DFT results

rev-vdW-DF2 gives the band of the Hf-N stretch of N bonded to two C and Hf (mixed with the skeletal bend at N bonded to two C and Hf; rock of CH3 bonded to N; 2 modes per cell) at the reacting site after the step Ge-O-H* + Hf(NMe2)4 → Ge-O-Hf(NMe2)3* + HNMe2 (earlier: GeCl4 binds at O-H and loses Cl as HCl, then H2O replaces the grafted group's Cl with OH, releasing HCl (three times)) on α-cristobalite SiO2(101) with 4.9 single silanols per nm² (1.6 nm² cell) (remark: not checked against measurements; the product may have lower forms) an IR intensity per cell with the field normal to the surface of 7.8 km/mol.
r2SCAN gives the Ca_Al–Ti_Al pair in aluminum nitride (AlN) (in its lowest form at each charge) (remark: its two charges lie on unlike sites or axes; not checked against measurements) a transition level ε(1+/0) measured from the VBM of 0.13 eV, a pressure dependence of the (+1/0) level above EV, d(ET − EV)/dP of 0 meV/GPa and a pressure coefficient of the (+1/0) transition level relative to the conduction band, as depth below the CBM of 42 meV/GPa.
r2SCAN predicts that an O atom (bonded to 1 In and 2 Ga; 2.91 Å from the defect) at interstitial H (charge -1; as H on metal; nearest metals In at 1.7 Å, In at 2.3 Å, Ga at 3.0 Å, In at 3.1 Å and Ga at 3.1 Å) in amorphous indium-gallium oxide (1:2 In:Ga) (remark: such values missed their lab check; a learned potential made the glass; usually not the lowest form at this charge) has a ¹⁷O NMR quadrupolar coupling parameter C_Q of 4.45 MHz and a quadrupolar asymmetry parameter ηQ of 0.56.
r2SCAN+rVV10 gives the etch step F2(g) → 2 F (each on 1 Ge) (F2 breaking its F-F bond) on bare Ge(111), with adatoms and rest atoms (2×2) (1.66 nm² cell) (remark: not checked against measurements) a reaction energy ΔEr (product relative to isolated reactants) of -7.21 eV.